Relaxed structures from a DFT study of Re on Ir's site at the 1/2⟨110⟩ edge dislocation in Ir (Fm-3m)

They can include metastable forms and reference structures, such as a clean host or a free molecule. Learned potentials proposed many of the starting structures, and made any amorphous part.

The defect in the dipole's cell (Ir743Re), relaxed in PBEsol with the first 506 atoms held:
744
Lattice="42.242 0 0 0.0701 26.5451 2.3458 0 0 9.383" pbc="T T T"
Ir 19.674 1.133 0.743
Ir 2.668 1.22 0.73
Ir 16.853 1.278 0.72
Ir 5.489 1.352 0.706
Ir 8.315 1.439 0.677
Ir 11.181 1.449 0.669
Ir 14.026 1.4 0.69
Ir 28.224 7.383 0.734
Ir 30.926 7.353 0.733
Ir 33.63 7.372 0.733
Ir 36.332 7.435 0.734
Ir 25.526 7.457 0.736
Ir 39.026 7.532 0.736
Ir 22.84 7.565 0.741
Ir 41.702 7.654 0.747
Ir 39.303 0.955 0.769
Ir 42.103 1.085 0.75
Ir 20.177 7.7 0.76
Ir 2.107 7.796 0.775
Ir 17.555 7.863 0.803
Ir 4.707 7.96 0.83
Ir 7.276 8.044 0.896
Ir 9.841 8.022 0.949
Ir 12.414 8.031 0.931
Ir 14.977 8.009 0.867
Ir 6.8 3.602 1.431
Ir 9.733 3.622 1.377
Ir 12.665 3.618 1.392
Ir 37.836 3.08 1.538
Ir 21.181 3.238 1.515
Ir 40.616 3.198 1.523
Ir 1.162 3.329 1.503
Ir 18.383 3.382 1.49
Ir 3.962 3.468 1.474
Ir 15.565 3.534 1.456
Ir 26.924 9.634 1.507
Ir 29.598 9.582 1.502
Ir 32.273 9.576 1.502
Ir 34.949 9.616 1.505
Ir 24.257 9.728 1.515
Ir 37.622 9.698 1.511
Ir 40.283 9.813 1.522
Ir 0.686 9.95 1.541
Ir 21.604 9.854 1.529
Ir 40.096 16.521 1.542
Ir 35.063 2.984 1.55
Ir 18.97 10.005 1.554
Ir 3.313 10.1 1.57
Ir 5.931 10.223 1.606
Ir 13.737 10.248 1.623
Ir 16.351 10.158 1.589
Ir 8.541 10.271 1.633
Ir 11.137 10.272 1.638
Ir 0.492 16.664 1.564
Ir 3.149 16.787 1.577
Ir 16.514 16.827 1.579
Ir 5.818 16.881 1.584
Ir 8.494 16.936 1.588
Ir 11.169 16.945 1.59
Ir 13.844 16.908 1.586
Ir 8.284 5.759 2.011
Ir 11.192 5.761 1.983
Ir 14.15 5.728 2.069
Ir 17.116 5.632 2.23
Ir 5.264 5.703 2.182
Ir 30.916 5.138 2.314
Ir 25.435 5.249 2.306
Ir 28.178 5.171 2.312
Ir 33.652 5.159 2.313
Ir 36.393 5.227 2.308
Ir 39.138 5.327 2.3
Ir 22.684 5.359 2.296
Ir 41.892 5.447 2.288
Ir 19.923 5.49 2.277
Ir 2.424 5.579 2.26
Ir 36.253 11.873 2.282
Ir 38.904 11.98 2.296
Ir 41.544 12.115 2.315
Ir 20.355 12.164 2.323
Ir 1.937 12.261 2.339
Ir 41.312 18.822 2.337
Ir 40.864 25.39 2.347
Ir 1.424 25.523 2.329
Ir 4.221 25.648 2.309
Ir 18.241 25.573 2.321
Ir 7.017 25.749 2.291
Ir 15.44 25.696 2.301
Ir 9.823 25.798 2.282
Ir 12.638 25.779 2.285
Ir 17.726 12.317 2.352
Ir 4.569 12.395 2.368
Ir 15.094 12.433 2.383
Ir 7.204 12.476 2.398
Ir 9.835 12.503 2.415
Ir 12.462 12.49 2.409
Ir 1.739 18.95 2.353
Ir 4.428 19.056 2.357
Ir 7.128 19.131 2.358
Ir 15.235 19.091 2.356
Ir 9.832 19.166 2.358
Ir 12.534 19.152 2.358
Ir 38.052 25.254 2.368
Ir 6.901 1.404 3.036
Ir 12.611 1.437 3.022
Ir 9.741 1.451 3.015
Ir 37.904 0.892 3.124
Ir 40.702 1.019 3.105
Ir 1.263 1.153 3.086
Ir 18.266 1.205 3.077
Ir 4.078 1.289 3.065
Ir 15.44 1.345 3.052
Ir 26.874 7.415 3.08
Ir 29.575 7.362 3.079
Ir 32.278 7.357 3.079
Ir 34.981 7.399 3.079
Ir 24.181 7.507 3.083
Ir 37.68 7.48 3.08
Ir 21.505 7.63 3.094
Ir 40.367 7.59 3.086
Ir 0.788 7.722 3.104
Ir 18.86 7.777 3.123
Ir 3.413 7.877 3.145
Ir 37.529 14.145 3.074
Ir 40.161 14.284 3.102
Ir 0.554 14.429 3.126
Ir 19.109 14.479 3.132
Ir 3.196 14.561 3.144
Ir 16.465 14.604 3.149
Ir 0.226 21.094 3.146
Ir 2.979 21.211 3.135
Ir 5.723 21.307 3.128
Ir 13.938 21.339 3.125
Ir 16.682 21.254 3.132
Ir 8.463 21.368 3.123
Ir 11.2 21.38 3.123
Ir 16.264 7.949 3.179
Ir 5.994 8.019 3.209
Ir 13.695 8.034 3.247
Ir 5.849 14.661 3.157
Ir 8.505 14.715 3.168
Ir 11.159 14.723 3.171
Ir 13.813 14.687 3.163
Ir 39.701 20.963 3.17
Ir 8.557 8.041 3.273
Ir 11.129 8.018 3.297
Ir 8.262 3.624 3.741
Ir 11.193 3.619 3.722
Ir 19.783 3.308 3.849
Ir 2.56 3.398 3.836
Ir 5.374 3.54 3.803
Ir 16.979 3.456 3.82
Ir 14.134 3.597 3.773
Ir 28.261 9.602 3.85
Ir 30.936 9.573 3.847
Ir 33.611 9.59 3.849
Ir 36.449 3.028 3.89
Ir 39.225 3.137 3.877
Ir 42.009 3.262 3.859
Ir 25.59 9.676 3.856
Ir 36.286 9.652 3.853
Ir 22.928 9.787 3.867
Ir 38.954 9.752 3.861
Ir 20.285 9.927 3.886
Ir 41.608 9.879 3.876
Ir 2.001 10.024 3.9
Ir 17.659 10.085 3.916
Ir 4.623 10.17 3.934
Ir 38.783 16.446 3.872
Ir 41.413 16.594 3.9
Ir 1.818 16.728 3.917
Ir 4.482 16.838 3.927
Ir 17.845 16.773 3.92
Ir 7.156 16.914 3.933
Ir 9.832 16.946 3.935
Ir 12.507 16.933 3.934
Ir 15.18 16.873 3.929
Ir 40.962 23.214 3.93
Ir 1.507 23.342 3.911
Ir 4.286 23.459 3.897
Ir 7.058 23.548 3.886
Ir 15.374 23.501 3.892
Ir 9.83 23.593 3.882
Ir 12.601 23.575 3.884
Ir 15.043 10.213 3.953
Ir 7.238 10.257 3.968
Ir 9.84 10.274 3.984
Ir 12.435 10.265 3.979
Ir 9.744 5.763 4.33
Ir 6.777 5.737 4.43
Ir 12.648 5.752 4.35
Ir 15.676 5.691 4.517
Ir 24.061 5.301 4.647
Ir 37.765 5.274 4.65
Ir 21.305 5.423 4.634
Ir 40.514 5.385 4.641
Ir 1.031 5.513 4.623
Ir 3.833 5.646 4.58
Ir 18.526 5.561 4.604
Ir 34.925 11.836 4.621
Ir 37.58 11.921 4.634
Ir 5.619 25.703 4.646
Ir 14.04 25.745 4.637
Ir 8.418 25.781 4.63
Ir 11.232 25.798 4.628
Ir 29.547 5.148 4.66
Ir 32.284 5.142 4.66
Ir 26.807 5.205 4.655
Ir 35.022 5.188 4.657
Ir 40.225 12.045 4.651
Ir 0.62 12.187 4.672
Ir 19.04 12.241 4.683
Ir 3.253 12.332 4.699
Ir 5.886 12.443 4.729
Ir 16.41 12.382 4.713
Ir 13.778 12.468 4.744
Ir 39.99 18.75 4.668
Ir 0.401 18.888 4.692
Ir 3.081 19.006 4.701
Ir 16.582 19.046 4.701
Ir 5.777 19.098 4.703
Ir 13.885 19.127 4.703
Ir 8.48 19.154 4.704
Ir 11.183 19.165 4.704
Ir 39.46 25.323 4.703
Ir 42.266 25.457 4.684
Ir 2.823 25.587 4.665
Ir 16.84 25.638 4.656
Ir 8.52 12.495 4.755
Ir 11.148 12.501 4.761
Ir 19.675 1.132 5.434
Ir 42.103 1.085 5.442
Ir 2.668 1.22 5.422
Ir 16.853 1.279 5.411
Ir 5.489 1.353 5.398
Ir 8.315 1.439 5.369
Ir 11.181 1.449 5.36
Ir 14.027 1.4 5.381
Ir 28.224 7.383 5.425
Ir 30.926 7.353 5.424
Ir 33.63 7.372 5.425
Ir 36.332 7.435 5.425
Ir 25.526 7.457 5.427
Ir 39.026 7.532 5.428
Ir 22.84 7.565 5.433
Ir 41.702 7.653 5.439
Ir 38.845 14.211 5.434
Ir 39.303 0.955 5.46
Ir 20.177 7.7 5.451
Ir 2.107 7.796 5.467
Ir 17.555 7.863 5.494
Ir 4.706 7.96 5.521
Ir 41.478 14.357 5.46
Ir 1.874 14.498 5.481
Ir 17.789 14.546 5.487
Ir 4.521 14.617 5.497
Ir 7.177 14.694 5.509
Ir 9.832 14.725 5.517
Ir 12.485 14.711 5.514
Ir 15.139 14.652 5.502
Ir 41.089 21.03 5.501
Ir 1.604 21.155 5.486
Ir 4.352 21.263 5.477
Ir 7.094 21.343 5.471
Ir 15.309 21.3 5.474
Ir 9.832 21.38 5.468
Ir 12.568 21.366 5.469
Ir 7.276 8.044 5.588
Ir 9.841 8.022 5.641
Ir 12.414 8.031 5.622
Ir 14.977 8.009 5.559
Ir 15.564 3.534 6.148
Ir 6.8 3.602 6.122
Ir 9.733 3.622 6.068
Ir 12.665 3.618 6.084
Ir 35.063 2.984 6.241
Ir 37.836 3.08 6.229
Ir 21.181 3.238 6.207
Ir 40.616 3.198 6.214
Ir 1.162 3.329 6.194
Ir 18.384 3.381 6.181
Ir 3.962 3.468 6.166
Ir 26.924 9.634 6.198
Ir 29.598 9.582 6.194
Ir 32.273 9.576 6.193
Ir 34.949 9.616 6.197
Ir 24.257 9.728 6.206
Ir 37.622 9.698 6.203
Ir 40.283 9.813 6.213
Ir 0.686 9.95 6.232
Ir 21.604 9.854 6.221
Ir 18.97 10.005 6.245
Ir 40.096 16.521 6.234
Ir 2.897 23.403 6.249
Ir 16.763 23.449 6.244
Ir 5.673 23.508 6.236
Ir 13.988 23.544 6.232
Ir 8.444 23.577 6.229
Ir 11.215 23.592 6.228
Ir 3.313 10.1 6.262
Ir 5.931 10.223 6.298
Ir 13.737 10.248 6.314
Ir 16.351 10.158 6.28
Ir 8.541 10.271 6.324
Ir 11.137 10.272 6.33
Ir 0.492 16.664 6.256
Ir 3.149 16.787 6.269
Ir 16.514 16.827 6.271
Ir 5.818 16.881 6.276
Ir 8.494 16.936 6.28
Ir 11.169 16.945 6.281
Ir 13.844 16.908 6.277
Ir 39.565 23.145 6.288
Ir 0.115 23.28 6.266
Ir 8.284 5.759 6.702
Ir 11.192 5.761 6.675
Ir 14.15 5.728 6.76
Ir 17.116 5.632 6.922
Ir 5.264 5.703 6.873
Ir 30.916 5.138 7.006
Ir 25.435 5.249 6.998
Ir 28.178 5.17 7.004
Ir 33.652 5.159 7.005
Ir 36.393 5.227 7
Ir 39.138 5.327 6.992
Ir 22.684 5.359 6.987
Ir 41.892 5.447 6.98
Ir 19.923 5.49 6.968
Ir 2.424 5.579 6.952
Ir 36.253 11.873 6.973
Ir 38.904 11.98 6.988
Ir 41.544 12.115 7.006
Ir 20.355 12.164 7.015
Ir 1.936 12.261 7.031
Ir 17.726 12.317 7.043
Ir 41.312 18.822 7.029
Ir 1.739 18.95 7.044
Ir 4.428 19.056 7.048
Ir 7.128 19.131 7.049
Ir 15.235 19.091 7.048
Ir 9.832 19.166 7.05
Ir 12.534 19.152 7.049
Ir 40.864 25.39 7.039
Ir 1.424 25.523 7.02
Ir 4.221 25.648 7.001
Ir 18.241 25.573 7.013
Ir 7.017 25.749 6.983
Ir 15.441 25.696 6.992
Ir 9.823 25.798 6.973
Ir 12.638 25.779 6.977
Ir 4.569 12.395 7.059
Ir 15.094 12.433 7.075
Ir 7.204 12.476 7.089
Ir 9.835 12.503 7.106
Ir 12.462 12.49 7.101
Ir 38.052 25.254 7.06
Ir 15.44 1.345 7.743
Ir 6.901 1.405 7.728
Ir 12.611 1.437 7.714
Ir 9.741 1.451 7.706
Ir 37.904 0.892 7.816
Ir 40.702 1.019 7.797
Ir 1.264 1.153 7.778
Ir 18.266 1.205 7.769
Ir 4.078 1.289 7.756
Ir 26.874 7.415 7.772
Ir 29.575 7.362 7.77
Ir 32.278 7.357 7.77
Ir 34.981 7.399 7.771
Ir 24.181 7.507 7.775
Ir 37.68 7.48 7.772
Ir 21.505 7.63 7.786
Ir 40.367 7.59 7.777
Ir 0.788 7.722 7.796
Ir 18.86 7.777 7.815
Ir 3.413 7.877 7.837
Ir 37.529 14.145 7.766
Ir 40.161 14.284 7.794
Ir 0.554 14.429 7.817
Ir 19.109 14.479 7.824
Ir 3.196 14.561 7.835
Ir 16.465 14.604 7.841
Ir 5.849 14.661 7.849
Ir 0.226 21.094 7.838
Ir 2.979 21.211 7.827
Ir 5.723 21.307 7.819
Ir 13.938 21.339 7.817
Ir 16.682 21.254 7.824
Ir 8.463 21.368 7.815
Ir 11.2 21.38 7.814
Ir 16.264 7.949 7.87
Ir 5.994 8.019 7.9
Ir 13.695 8.034 7.938
Ir 8.505 14.715 7.86
Ir 11.159 14.723 7.863
Ir 13.813 14.687 7.855
Ir 39.701 20.963 7.862
Ir 8.558 8.041 7.964
Ir 11.129 8.018 7.988
Ir 8.262 3.625 8.433
Ir 11.194 3.619 8.413
Ir 19.783 3.308 8.541
Ir 2.56 3.398 8.527
Ir 5.374 3.54 8.494
Ir 16.979 3.456 8.511
Ir 14.134 3.597 8.465
Ir 28.261 9.602 8.542
Ir 30.935 9.573 8.539
Ir 33.611 9.59 8.54
Ir 25.59 9.676 8.547
Ir 36.286 9.652 8.545
Ir 36.449 3.028 8.582
Ir 39.225 3.137 8.568
Ir 42.009 3.262 8.551
Ir 22.928 9.787 8.558
Ir 38.954 9.752 8.553
Ir 20.285 9.927 8.577
Ir 41.608 9.879 8.567
Ir 2.001 10.024 8.591
Ir 17.659 10.085 8.608
Ir 4.623 10.17 8.625
Ir 15.043 10.213 8.644
Ir 38.783 16.446 8.564
Ir 41.413 16.594 8.592
Ir 1.818 16.728 8.609
Ir 4.482 16.838 8.619
Ir 17.845 16.773 8.612
Ir 7.156 16.914 8.624
Ir 9.832 16.946 8.627
Ir 12.507 16.933 8.625
Ir 15.18 16.873 8.62
Ir 40.962 23.214 8.622
Ir 1.507 23.342 8.603
Ir 4.286 23.459 8.588
Ir 7.058 23.548 8.577
Ir 15.374 23.501 8.583
Ir 9.83 23.593 8.574
Ir 12.601 23.575 8.575
Ir 7.238 10.257 8.659
Ir 9.84 10.274 8.675
Ir 12.435 10.265 8.671
Ir 9.744 5.764 9.022
Ir 12.648 5.752 9.041
Ir 6.776 5.737 9.122
Ir 15.676 5.691 9.209
Ir 26.807 5.205 9.347
Ir 35.022 5.188 9.348
Ir 24.061 5.301 9.339
Ir 37.765 5.274 9.342
Ir 21.305 5.423 9.326
Ir 40.515 5.385 9.332
Ir 1.031 5.513 9.315
Ir 3.833 5.646 9.271
Ir 18.526 5.561 9.295
Ir 34.925 11.836 9.313
Ir 37.58 11.921 9.326
Ir 40.225 12.045 9.342
Ir 16.84 25.638 9.348
Ir 5.619 25.703 9.337
Ir 14.04 25.745 9.329
Ir 8.418 25.781 9.322
Ir 11.232 25.798 9.319
Ir 29.547 5.148 9.351
Ir 32.284 5.142 9.352
Ir 0.62 12.187 9.363
Ir 19.04 12.241 9.374
Ir 3.253 12.332 9.39
Ir 5.886 12.443 9.421
Ir 16.41 12.382 9.404
Ir 8.52 12.495 9.446
Ir 13.777 12.468 9.436
Ir 39.99 18.75 9.36
Ir 0.401 18.888 9.384
Ir 3.081 19.006 9.393
Ir 16.582 19.046 9.392
Ir 5.777 19.098 9.395
Ir 13.885 19.127 9.395
Ir 8.48 19.154 9.395
Ir 11.183 19.165 9.395
Ir 39.46 25.323 9.395
Ir 42.266 25.457 9.375
Ir 2.823 25.587 9.356
Ir 11.148 12.501 9.452
Ir 38.845 14.211 10.126
Ir 41.478 14.357 10.152
Ir 1.874 14.498 10.172
Ir 17.789 14.546 10.179
Ir 4.521 14.617 10.188
Ir 7.177 14.694 10.201
Ir 9.832 14.725 10.209
Ir 12.485 14.711 10.206
Ir 15.139 14.652 10.194
Ir 41.089 21.03 10.192
Ir 1.604 21.155 10.178
Ir 4.352 21.263 10.168
Ir 7.094 21.343 10.162
Ir 15.309 21.3 10.166
Ir 9.832 21.38 10.16
Ir 12.568 21.366 10.161
Ir 2.897 23.403 10.941
Ir 16.763 23.449 10.936
Ir 5.673 23.508 10.928
Ir 13.988 23.544 10.924
Ir 8.444 23.577 10.92
Ir 11.215 23.592 10.92
Ir 39.565 23.145 10.979
Ir 0.115 23.28 10.957
Ir 30.902 0.724 0.812
Ir 28.089 0.762 0.807
Ir 33.712 0.75 0.807
Ir 36.509 0.835 0.789
Ir 25.29 0.857 0.786
Ir 22.487 0.988 0.765
Ir 26.747 3.002 1.55
Ir 23.97 3.107 1.534
Ir 29.651 16.248 1.453
Ir 32.247 16.249 1.452
Ir 27.046 16.294 1.475
Ir 34.854 16.274 1.472
Ir 24.429 16.4 1.51
Ir 37.471 16.373 1.509
Ir 21.808 16.563 1.543
Ir 29.521 2.939 1.556
Ir 32.294 2.934 1.556
Ir 19.17 16.71 1.566
Ir 28.37 18.527 2.14
Ir 30.951 18.499 2.128
Ir 25.804 18.534 2.237
Ir 33.523 18.475 2.169
Ir 36.09 18.518 2.239
Ir 28.288 11.824 2.27
Ir 30.941 11.796 2.264
Ir 33.596 11.813 2.27
Ir 25.636 11.898 2.283
Ir 22.989 12.015 2.3
Ir 23.224 18.707 2.299
Ir 38.678 18.671 2.3
Ir 20.592 18.866 2.337
Ir 21.052 25.431 2.344
Ir 17.922 18.993 2.351
Ir 26.702 25.145 2.399
Ir 29.534 25.085 2.427
Ir 32.403 25.073 2.423
Ir 35.234 25.133 2.399
Ir 23.877 25.278 2.367
Ir 29.632 14.031 3.024
Ir 32.259 14.022 3.023
Ir 27.002 14.076 3.043
Ir 34.893 14.055 3.043
Ir 26.688 0.805 3.143
Ir 35.113 0.785 3.144
Ir 23.888 0.92 3.122
Ir 21.081 1.059 3.099
Ir 24.368 14.174 3.076
Ir 21.74 14.327 3.107
Ir 19.435 21.139 3.144
Ir 29.495 0.736 3.156
Ir 32.311 0.731 3.159
Ir 36.885 20.834 3.231
Ir 22.197 21 3.166
Ir 25.088 20.864 3.258
Re 28.096 20.762 3.429
Ir 33.918 20.766 3.396
Ir 30.907 20.763 3.456
Ir 25.74 16.337 3.835
Ir 28.349 16.275 3.807
Ir 30.944 16.26 3.794
Ir 33.547 16.255 3.805
Ir 36.162 16.313 3.836
Ir 30.909 2.929 3.902
Ir 33.677 2.949 3.899
Ir 28.135 2.962 3.902
Ir 25.358 3.051 3.889
Ir 22.581 3.166 3.871
Ir 23.12 16.481 3.873
Ir 20.492 16.64 3.902
Ir 20.949 23.256 3.927
Ir 18.157 23.391 3.907
Ir 26.634 22.931 3.999
Ir 35.35 22.941 3.996
Ir 23.756 23.098 3.956
Ir 38.166 23.076 3.957
Ir 29.452 22.905 4.054
Ir 32.424 22.884 4.055
Ir 27.085 18.514 4.542
Ir 29.654 18.543 4.471
Ir 32.237 18.497 4.48
Ir 34.805 18.482 4.55
Ir 29.615 11.805 4.611
Ir 32.268 11.799 4.611
Ir 26.962 11.855 4.621
Ir 24.31 11.95 4.637
Ir 24.518 18.612 4.612
Ir 37.38 18.587 4.617
Ir 21.67 12.087 4.656
Ir 21.914 18.793 4.667
Ir 19.26 18.933 4.691
Ir 25.273 25.221 4.726
Ir 36.646 25.19 4.727
Ir 22.464 25.355 4.7
Ir 19.646 25.504 4.678
Ir 28.111 25.116 4.767
Ir 30.996 25.087 4.775
Ir 33.819 25.089 4.757
Ir 28.319 14.047 5.375
Ir 30.946 14.022 5.365
Ir 33.575 14.032 5.376
Ir 25.685 14.116 5.405
Ir 36.21 14.092 5.404
Ir 23.055 14.248 5.438
Ir 30.903 0.727 5.506
Ir 28.09 0.763 5.497
Ir 33.713 0.751 5.499
Ir 36.508 0.835 5.481
Ir 25.287 0.859 5.479
Ir 22.486 0.988 5.458
Ir 20.425 14.404 5.466
Ir 23.608 20.926 5.528
Ir 38.298 20.896 5.537
Ir 20.816 21.074 5.502
Ir 18.059 21.2 5.483
Ir 26.592 20.824 5.68
Ir 35.394 20.795 5.668
Ir 29.479 20.784 5.785
Ir 32.407 20.758 5.782
Ir 29.65 16.261 6.143
Ir 32.245 16.251 6.141
Ir 29.521 2.94 6.248
Ir 32.295 2.934 6.249
Ir 26.747 3.003 6.241
Ir 23.97 3.107 6.227
Ir 27.047 16.284 6.169
Ir 34.853 16.274 6.164
Ir 24.432 16.403 6.2
Ir 37.471 16.372 6.2
Ir 21.809 16.564 6.235
Ir 19.171 16.71 6.258
Ir 25.168 23.021 6.312
Ir 36.76 23.004 6.321
Ir 22.353 23.182 6.287
Ir 19.551 23.326 6.262
Ir 28.042 22.94 6.407
Ir 30.964 22.903 6.405
Ir 33.885 22.9 6.376
Ir 30.95 18.518 6.809
Ir 25.813 18.548 6.919
Ir 28.377 18.486 6.857
Ir 33.523 18.477 6.859
Ir 36.091 18.519 6.93
Ir 28.289 11.824 6.961
Ir 30.942 11.796 6.955
Ir 33.596 11.812 6.961
Ir 25.635 11.896 6.974
Ir 22.989 12.015 6.991
Ir 23.229 18.711 6.992
Ir 38.678 18.672 6.992
Ir 20.594 18.866 7.028
Ir 17.924 18.994 7.043
Ir 21.052 25.431 7.034
Ir 29.545 25.087 7.114
Ir 32.4 25.074 7.117
Ir 35.232 25.132 7.086
Ir 26.689 25.152 7.09
Ir 23.876 25.279 7.06
Ir 29.633 14.028 7.714
Ir 32.259 14.023 7.712
Ir 27.002 14.072 7.736
Ir 34.893 14.054 7.735
Ir 32.31 0.73 7.85
Ir 26.688 0.803 7.836
Ir 35.112 0.787 7.836
Ir 23.89 0.919 7.814
Ir 21.082 1.059 7.792
Ir 24.369 14.175 7.767
Ir 21.74 14.327 7.798
Ir 19.435 21.14 7.835
Ir 29.493 0.737 7.85
Ir 36.886 20.833 7.923
Ir 25.002 20.853 7.919
Ir 22.207 21.003 7.862
Ir 28.067 20.783 8.107
Ir 33.859 20.768 8.103
Ir 30.989 20.759 8.154
Ir 25.738 16.339 8.527
Ir 28.351 16.268 8.499
Ir 30.949 16.255 8.486
Ir 33.548 16.254 8.495
Ir 36.162 16.313 8.527
Ir 30.908 2.929 8.594
Ir 28.134 2.965 8.591
Ir 33.68 2.953 8.592
Ir 25.36 3.051 8.58
Ir 22.578 3.169 8.563
Ir 23.121 16.482 8.565
Ir 20.492 16.64 8.593
Ir 38.167 23.076 8.649
Ir 20.949 23.255 8.618
Ir 18.156 23.39 8.599
Ir 26.583 22.945 8.695
Ir 35.338 22.935 8.686
Ir 23.757 23.105 8.653
Ir 29.514 22.91 8.755
Ir 32.415 22.907 8.758
Ir 27.093 18.5 9.227
Ir 29.664 18.507 9.169
Ir 32.241 18.499 9.178
Ir 34.806 18.48 9.239
Ir 29.615 11.805 9.302
Ir 32.268 11.801 9.303
Ir 26.962 11.855 9.312
Ir 24.31 11.951 9.328
Ir 21.67 12.086 9.348
Ir 24.523 18.615 9.307
Ir 37.38 18.587 9.309
Ir 21.916 18.791 9.359
Ir 19.262 18.933 9.384
Ir 28.113 25.116 9.439
Ir 33.825 25.095 9.45
Ir 25.29 25.207 9.422
Ir 36.641 25.188 9.417
Ir 22.458 25.358 9.393
Ir 19.648 25.503 9.369
Ir 30.966 25.079 9.47
Ir 28.317 14.044 10.068
Ir 30.946 14.022 10.057
Ir 33.575 14.032 10.067
Ir 25.684 14.116 10.096
Ir 36.21 14.092 10.096
Ir 23.054 14.247 10.129
Ir 20.425 14.405 10.158
Ir 23.627 20.927 10.239
Ir 38.298 20.897 10.229
Ir 20.818 21.072 10.19
Ir 18.059 21.2 10.174
Ir 35.401 20.794 10.347
Ir 26.571 20.807 10.386
Ir 29.502 20.766 10.485
Ir 32.407 20.756 10.503
Ir 25.168 23.019 11.015
Ir 36.76 23.006 11.01
Ir 22.352 23.18 10.979
Ir 19.552 23.325 10.954
Ir 28.043 22.899 11.091
Ir 30.965 22.907 11.108
Ir 33.895 22.901 11.069
